First-principles data

Task: estimate the LDA result for Se2S in C2 (-1% biaxial strain in the (001) plane).
Answer: strain energy Es 0.752 meV per atom and mean in-plane stress (negative in compression) -0.408 GPa

Task: estimate the MEAM (force field) result for aluminum nitride (AlN) in Fm-3m (-2% biaxial strain in the (111) plane).
Answer: strain energy Es 16.29 meV per atom and mean in-plane stress (negative in compression) -16.06 GPa

Task: estimate the PBE result for CdZrCSe in P3m1 (+2% uniaxial strain along [0001], other dimensions held).
Answer: strain energy Es 0.859 meV per atom and σ (uniaxial, tension positive) 0.777 GPa

Task: estimate the PBE result for YTaO4 in P21 (-1% biaxial strain in the (010) plane).
Answer: strain energy Es 2.114 meV per atom and mean in-plane stress (negative in compression) -2.563 GPa

Q: What does PBE give for In2GaN3 in Cm (-2.4% uniaxial strain along [001])?
A: The strain energy Es is 4.124 meV per atom and the σ (uniaxial, tension positive) is -3.724 GPa.

Task: estimate the PET-OMat-S (machine-learned potential) result for SnSi6C7 in I-4m2 (-2% biaxial strain in the (001) plane).
Answer: strain energy Es 11.16 meV per atom and mean in-plane stress (negative in compression) -8.225 GPa

Task: estimate the PBE result for tungsten tin oxide (WSnO4) in P4/mmm (-1.2% biaxial strain in the (110) plane) (remark: doubtful).
Answer: strain energy Es 5.525 meV per atom

Task: estimate the SevenNet-l3i5 (machine-learned potential) result for Si4GeC3 in P-43m (+0.5% uniaxial strain along [111]).
Answer: strain energy Es 0.229 meV per atom and σ (uniaxial, tension positive) 1.151 GPa